## triclinic Cu16Zn7MnSn8Se24S8 (P1, no. 1)
r2SCAN meta-GGA results
E_form: -0.5 eV/atom

## orthorhombic Sc3TaN4 (Cmmm, no. 65)
r2SCAN meta-GGA results
E_form: -2.0 eV/atom

## ε-HfH2 (I4/mmm, no. 139)
r2SCAN meta-GGA results
E_form: -0.5 eV/atom
lab value: formation enthalpy -132.7 kJ/mol, or -0.4583 eV/atom

## orthorhombic TaFeGe (Pnma, no. 62)
r2SCAN+rVV10 results
E_form: -0.3 eV/atom

## orthorhombic Ba8Sr8HfTi15O48 (Imm2, no. 44)
r2SCANh results
E_form: -3.5 eV/atom

## rhombohedral Sb16Te3 (R-3m, no. 166)
r2SCAN+D4 results
E_form: 0.0 eV/atom

## ZrAsSe (C2/m)
r2SCAN+rVV10 results
E_form: -1.2 eV/atom

## rhombohedral YBiTe3 (R3m, no. 160)
r2SCAN+D4 results
E_form: -1.0 eV/atom

## Ba-I, non-spin-polarized
r2SCAN meta-GGA results
E_form: 0.0 eV/atom

## monoclinic Ta44WB90 (C2/m, no. 12)
r2SCAN meta-GGA results
E_form: -0.7 eV/atom

## hexagonal Ba5Al5Sn (P-6m2, no. 187)
r2SCAN meta-GGA results
E_form: -0.4 eV/atom

## hexagonal BaGa12O19 (P6_3mc, no. 186)
HSE06 hybrid DFT results
E_form: -2.0 eV/atom